{"compound": "wurtzite GaN in which Zn replaces 4.17% of the cations and O replaces 4.17% of the anions", "system": "fully relaxed, single Ga46Zn2N46O2 SQS, single domain", "method": "r2SCAN+rVV10", "remark": "this method missed its lab check", "piezoelectric charge constant d33 [pm/V]": 2.8, "piezoelectric charge constant d31 [pm/V]": -1.5, "piezoelectric charge constant d15 [pm/V]": -3.4, "thin-film piezoelectric coefficient d33,f along c, substrate-clamped [pm/V]": 2.06}
{"compound": "polar orthorhombic ZrO2 whose cation sites are 3.12% La and 3.12% Y, with 1.56% of the O sites vacant to compensate", "system": "cell and ions relaxed to zero stress, single Zr30LaYO63 SQS cell, single-domain state, 1 along the long axis, 3 along P measured from the fluorite phase", "method": "HSE", "remark": "not checked against measurements", "piezoelectric charge constant d33 [pm/V]": -1.8, "piezoelectric charge constant d31 [pm/V]": -3.6, "piezoelectric charge constant d32 [pm/V]": -3.2, "piezoelectric charge constant d15 [pm/V]": -4.2, "piezoelectric charge constant d24 [pm/V]": 7.0, "thin-film piezoelectric coefficient d33,f along c, substrate-clamped [pm/V]": -3.81}